Calculated properties

Calculations on InAl3Sb4 (P-43m) with r2SCAN meta-GGA yield a 300 K energy gap at the r²SCAN+rVV10 level of 1.06 eV.

Calculations on ordered Ga0.5Al0.5Sb (P-4m2) with r2SCAN meta-GGA yield a 300 K energy gap at the r²SCAN+rVV10 level of 0.64 eV.

Calculations on antifluorite sodium selenide with r2SCAN meta-GGA yield a 300 K energy gap at the r²SCAN+rVV10 level of 2.21 eV.

With r2SCAN meta-GGA, we obtain for CdIn2SiAs4 (I-42m) a 300 K energy gap at the r²SCAN+rVV10 level of 0.54 eV.